DFT results

With r2SCAN+rVV10, we obtain for BiVSiO6 (Pc) a computed least direct gap of 3.03 eV.